| Crystal | System | Functional | Remark | Mean energy of the second-lowest Ti d level in the conduction band (above the valence band edge) [eV] | Bottom of the second-lowest Ti d level in the conduction band (above the valence band edge) [eV] | Top of the second-lowest Ti d level in the conduction band (above the valence band edge) [eV] | Filling of the second-lowest Ti d level in the conduction band [%] | Share on Ti of the second-lowest Ti d level in the conduction band [%] |
|---|---|---|---|---|---|---|---|---|
| Ti-substituted rutile GeO$_2$ (P42/mnm) ([Ti] = 1.5×10²¹ cm⁻³, 4.17% of Ge sites) | periodically repeated neutral dopants, lattice constants fixed at the undoped r2SCAN values, no SOC | TASK on r²SCAN geometries | not checked against measurements | 6.19 | 5.82 | 6.58 | 0.0 | 46 |